With WC, we obtain for the Cl_S defect in a sheet of strontium dithionate (SrS2O6) (7.14% Cl substitution) a theoretical gap between filled and empty levels of 0.920 eV.

Calculations on the Re_Pb defect in β-lead(II) oxide (1 out of 16) with DD-RSH-CAM yield a theoretical gap between filled and empty levels of 0.587 eV, a net spin moment of the cell of 1 μB and a largest spin moment on one atom of 0.071 μB.

Calculations on a neutral Cu-on-In antisite in GdCu4In in F-43m (24-atom cell) with HSE12s yield a theoretical gap between filled and empty levels of 0.000 eV.

Calculations on Re substituting for Nb in GdNbO4 in C2/c (12.5% Re) with HSE06 yield a theoretical gap between filled and empty levels of 2.466 eV, a net spin moment of the cell of 58 μB and a largest spin moment on one atom of 6.946 μB.